{"formula": "HCOO adsorbed on Rh(111) precovered with 1.3 (Cp) per nm²", "case": "1.57 nm² cell", "xc": "rev-vdW-DF2", "sum of net atomic Bader charges over the adsorbate [e]": -0.57, "work function change upon adsorption, ΔΦ [eV]": -0.08, "highest harmonic vibrational frequency of the adsorbate [1/cm]": 2911}
{"formula": "amorphous In-Ga-Zn oxide (In:Ga:Zn = 3:1:1)", "case": "O atom (bonded to 2 In and 2 Zn; to 2 In and 1 Zn without the defect; 2.68 Å from the defect) at an O vacancy (charge +2; the missing O was bonded to 2 In and 2 Zn; nearest metals Zn at 2.1 Å, In at 2.2 Å, In at 2.4 Å, Zn at 3.1 Å and In at 3.8 Å)", "xc": "LAK on r2SCAN geometries", "remark": "such values missed their lab check; a learned potential made the glass", "¹⁷O quadrupole coupling C_Q (eQV_zz/h) [MHz]": -1.23}
{"formula": "2H-AlN", "case": "Sc_{Al}–N_{i}, charge +1, spin 1, about Cs symmetry, nucleus: N with 4 Al at 1.84 to 1.91 Å, 2.72 Å from the atom with the most spin, mean of 2 alike", "xc": "HSE06 hybrid DFT", "¹⁴N isotropic hyperfine coupling constant [MHz]": 2.76, "¹⁴N dipolar HFCC A_dip (A∥ = A_iso + 2A_dip) [MHz]": 0.89, "e²Qq/h (¹⁴N) [MHz]": -0.58, "EFG asymmetry parameter η": 0.61, "∫(ρ↑ − ρ↓) dV over the atom's Voronoi cell [electrons]": 0.029, "s-orbital spin population in the atom's PAW sphere [electrons]": 0.002}
{"formula": "reaction Ni(Me-amd)2* → Ni(Me-amd)* + Me-amd* on Al/Ni-terminated NiAl(110) precovered with 2.4 Me-amd per nm²", "case": "1.64 nm² cell, Me-amd: N,N'-dimethylacetamidinate", "xc": "harmonic transition-state theory on RPBE//rev-vdW-DF2", "remark": "an adsorbed state may be short-lived; the barrier may be far too high, as the path may not begin at the reactant's lowest pose; the saddle has no imaginary mode on a rigid slab; may be too fast, as any rise to the separated fragments isn't counted; the reactant is unbound in this method, so this means little", "log₁₀ of the forward rate constant kf (s⁻¹) at 200 °C": 13.0, "log₁₀ of the forward rate constant kf (s⁻¹) at 300 °C": 13.1, "log₁₀ of the forward rate constant kf (s⁻¹) at 400 °C": 13.1}
{"formula": "A-type La2O3", "case": "V_{La}-mediated Be_{La} diffusion, path: the lowest for long-range travel within one plane, charge -4", "xc": "DFT (PBEsol)", "remark": "the pair may not be bound; not checked against measurements", "Em [eV]": 0.85}
{"formula": "TaSi2", "sg": "#180", "case": "antimony interstitial migration", "xc": "PBEsol on r2SCAN geometries", "remark": "not checked against measurements", "activation energy for migration in the [001] direction [eV]": 2.43, "barrier to long-range 3D migration [eV]": 2.99, "solution energy at the highest saddle point, relative to bulk Sb [eV]": 8.12}
{"formula": "hexagonal 2H-MoSe2 (P63/mmc) with Se sites 2.08% occupied by S (6.7×10²⁰ dopants/cm³)", "case": "bulk layered crystal, periodic array of neutral dopants, at the undoped r2SCAN+rVV10 lattice, no spin-orbit coupling", "xc": "HSE06 on r2SCAN+rVV10 geometries", "remark": "not checked against measurements", "energy of the conduction valley at 0.25 of the way from K to H relative to the band edge in the undoped host [eV]": 0.170, "change upon doping in the energy offset from the CBM of the conduction valley at fractional position 0.25 on the path from K to H [eV]": -0.018, "energy depth of the K valence valley under the valence band edge, undoped host [eV]": 0.272, "variation with doping of the valence-band valley depth at K below the VB maximum [eV]": 0.012}
{"formula": "OH-containing amorphous SiO2 (OH/Si molar ratio 1/6, cell composition Si36O75H6)", "case": "reaction Si-OH + H2S → Si-SH + H2O of one molecule with one Si-OH bond, at one 1.61 Å bond picked as typical, with the attacked Si bonded to 4 O, and the leaving O to 1 H and 1 Si at an angle of 117° to the bond", "xc": "rev-vdW-DF2 on r2SCAN+rVV10 geometries", "remark": "not checked against measurements; the glass is a bond-switching model", "relative energy ΔE of the reactant complex (free gas + empty glass = 0) [eV]": -0.16}
{"formula": "bare Pt(111) surface", "case": "Cl atom (in BCl2; bonded to B, and to Pt of the surface) of the adsorbed product of the step BCl3 → BCl2* + Cl*, coverage 0.94 per nm²", "xc": "RPBE ΔSCF on r2SCAN+rVV10 geometries", "remark": "not checked against measurements; the program warned about the relaxation's electronic state; the product may have lower forms", "ΔBE(Cl 2p3/2) vs. Cl bonded to B in BCl3(g) (adsorbate-free surface work function Φ added) [eV]": -2.70}
{"formula": "monoclinic HfO2", "sg": "P21/c", "case": "Nb on Hf's site next to a vacancy of O, charge -3, spin 1, on the O site with 3 Hf at a mean 2.08 Å, about C1 symmetry, nucleus: O with 3 Hf at 2.04 to 2.24 Å and 1 Nb at 2.23 Å, 2.23 Å from the atom with the most spin", "xc": "r2SCAN on HSE06 geometries", "remark": "the ground state is unsure", "e²qQ/h for ¹⁷O [MHz]": -1.25, "∫(ρ↑ − ρ↓) dV over the atom's Voronoi cell [electrons]": 0.078}
{"formula": "diffusion of the Ni self-interstitial along the coincidence interface of Si-terminated NiSi2(111) with N-terminated TiN(111)", "case": "matched at 7:12 surface cells, rotated by 10.9°, TiN strained by -2.8% and -2.8%", "xc": "DFT (PBEsol)", "remark": "the same calculation in r2SCAN missed its lab check; an idealized interface", "energy barrier to migration along [-101] [eV]": 1.09, "energy barrier to migration along [1-21] [eV]": 1.09}
{"formula": "hydroxylated α-Al2O3(0001), with 15.3 bridging OH per nm²", "case": "I atom (in HfI3; bonded to Hf; accepting an H bond from O; one of 3 alike) of the adsorbed product of the step O-H* + HfI4 → O-HfI3* + HI, coverage 0.73 per nm²", "xc": "r2SCAN on r2SCAN+rVV10 geometries", "remark": "the product may have lower forms", "ground-state Bader charge of I [e]": -0.60, "q_Bader(I) with the core hole (hole charge included) [e]": 0.10, "core-hole-induced increase in the adsorbate's Bader electron count (overestimates CT)": 0.18, "initial-state I 3d5/2 CLS range over like atoms (max − min) [eV]": 0.44}
{"formula": "TaAl3", "sg": "#139", "case": "D022 structure, under a constant hydrostatic pressure of 8 GPa, in tension along [001], other stresses relaxed, stress and strain counted from the hydrostatic state", "xc": "r2SCAN meta-GGA", "lateral strain ε_lat parallel to [100] at 1% axial extension [%]": -0.2, "lateral strain ε_lat parallel to [100] at 2.5% axial extension [%]": -0.4, "lateral strain ε_lat parallel to [100] at 5% axial extension [%]": -0.7, "lateral strain ε_lat parallel to [100] at 7.5% axial extension [%]": -1.0, "lateral strain ε_lat parallel to [100] at 10% axial extension [%]": -1.3, "lateral strain ε_lat parallel to [100] at 12.5% axial extension [%]": -1.5}
{"formula": "surface reaction HCOOH_ads → COOH_ads + H_ads on Ru(0001) with 5.9 × 10¹⁴ cm⁻² of preadsorbed Cl", "case": "1.02 nm² cell", "xc": "harmonic transition-state theory on optB88-vdW//rev-vdW-DF2", "remark": "the same calculation in rev-vdW-DF2 missed its lab check on clean surfaces' barriers", "log₁₀ of the forward rate constant kf (s⁻¹) at 200 °C": 4.5, "log₁₀ of the forward rate constant kf (s⁻¹) at 300 °C": 5.8, "log₁₀ of the forward rate constant kf (s⁻¹) at 400 °C": 6.8, "base-10 logarithm of the per-site reverse rate constant in s⁻¹ at 300 °C and unit coverages": 3.9}
{"formula": "HfZrO4", "sg": "Cmmm", "case": "Pt on Hf's site", "xc": "HSE06 hybrid DFT", "remark": "spin-orbit coupling matters here, and is left out; less sure for a partly filled d or f shell; the host's gap may be too narrow", "(2+/+) thermodynamic transition level above the valence band edge [eV]": 0.32, "(2+/+) thermodynamic transition level below the conduction band edge [eV]": 5.04, "(+/0) thermodynamic transition level above the valence band edge [eV]": 0.83, "(+/0) thermodynamic transition level below the conduction band edge [eV]": 4.53, "(2-/4-) thermodynamic transition level above the valence band edge [eV]": 3.97, "(2-/4-) thermodynamic transition level below the conduction band edge [eV]": 1.39}
{"formula": "C on O's site with added H near the interface of amorphous HfO2 on amorphous InGa3Zn2O8", "case": "0.1 Å into the amorphous HfO2 from interface 1", "xc": "TASK", "remark": "one site in one model; the glass itself may hold the carrier; includes a wider rearrangement of the stack; its depth differs with its charge; the same calculation in HSE06 missed its lab check", "thermodynamic charge-state transition energy (+5/+1) measured from the valence band top of amorphous InGa3Zn2O8 [eV]": 2.55}
{"formula": "O vacancy with added H near the amorphous HfO2/amorphous Al2O3 interface", "case": "0.1 Å into the amorphous Al2O3 from interface 1", "xc": "TASK", "remark": "one site in one model; the glass itself may hold the carrier; the same calculation in HSE06 missed its lab check", "thermodynamic charge-state transition energy (+1/-1) measured from the valence band top of amorphous HfO2 [eV]": 4.66}
{"formula": "reaction Sc(N(CH3)2)3* → Sc(CH3NCH2)(N(CH3)2)2* + H* on Al/Sc-terminated Al3Sc(111) precovered with 6.9 CH3 per nm²", "case": "2.03 nm² cell", "xc": "RPBE//rev-vdW-DF2", "remark": "it binds differently on the clean surface", "coverage-induced shift of the transition-state energy from its clean-surface value, both relative to the gas phase [eV]": 1.64}
{"formula": "ZnInGaO4", "sg": "#160", "case": "Nb_{In}, ordered model, charge +2, no free-carrier scattering, 1e20 defects/cm³", "xc": "HSE06 (partly with r2SCAN force constants) + T-matrix and Boltzmann transport", "remark": "the same calculation in r2SCAN missed its lab check on dopants that give free carriers; the change in the bonds probably reaches beyond the atoms calculated; the real, disordered material conducts heat much less well", "avg. phonon-defect scattering rate (ΔM only, f = 3 THz) [ns⁻¹]": 9.6}
{"formula": "the reaction HfCp(NH)* + H* → Hf(NH)* + CpH* on Hf/N-terminated HfN(100)", "xc": "rev-vdW-DF2", "remark": "this method missed its lab check; the saddle is only one stage's, and another may be higher; DFT didn't follow the whole path", "Ea relative to separately adsorbed reactants [eV]": 1.89}
{"formula": "α-cristobalite SiO2(101) with 4.9 single silanols per nm²", "case": "reaction Zr-O-H* + ZrCl4 → Zr-O-ZrCl3* + HCl (next cycle's ligand exchange; following O-H* + ZrCl4 → O-ZrCl3* + HCl and then O-ZrCl3* + H2O → O-ZrCl2(OH)* + HCl and then O-ZrCl2(OH)* + H2O → O-ZrCl(OH)2* + HCl and then O-ZrCl(OH)2* + H2O → O-Zr(OH)3* + HCl; the grafted Zr is bonded to one O and one OH of the surface), 1.63 nm² cell", "xc": "r2SCAN+rVV10", "remark": "so low a frequency is only rough", "lower bound on the magnitude of the unstable-mode frequency at the transition state [1/cm]": 76}
{"formula": "wurtzite GaN", "case": "Ca_{Ga}–H_{i}, in its lowest form at each charge", "xc": "DD-r2SCAN", "remark": "not checked against measurements", "trace of the relaxation volume tensor for q = +1, EF at the VBM [Å^3]": 13.9, "Ω_rel for q = +1 with EF at the conduction-band minimum [Å^3]": 19.9, "strain derivative of the defect formation energy, dE_f/dε, for biaxial tension in the (001) plane, q = +1, EF at the VBM [meV/%]": -326, "strain sensitivity of the defect formation energy under [100] uniaxial tensile stress, signed minimum over orientations (q = +1, Fermi level at VBM) [meV/%]": -112, "formation energy change per unit tensile strain under [100] uniaxial stress, highest value over orientations, q = +1, EF at the valence band maximum [meV/%]": -107}
{"formula": "a-InZnO (In:Zn = 5:1)", "case": "O atom (bonded to 4 In at 2.10 to 2.29 Å), defect-free, quenched sample 3", "xc": "HSE06 on r2SCAN geometries", "remark": "such values missed their lab check; a learned potential made the glass", "¹⁷O quadrupole coupling C_Q (eQV_zz/h) [MHz]": 2.75}
{"formula": "gas-phase protolysis YCp3 + HCOOH → Y(HCOO)Cp2 + CpH", "xc": "ωB97X-D3(BJ)", "length of the new yttrium–oxygen bond in the first reaction product [Å]": 2.33, "Mayer bond order of the new Y-O bond in the first product": 0.91, "Y Hirshfeld charge (first product) [e]": 0.59, "new H–C bond length in the second product [Å]": 1.11, "Mayer bond order of the new H-C bond in the second product": 0.92}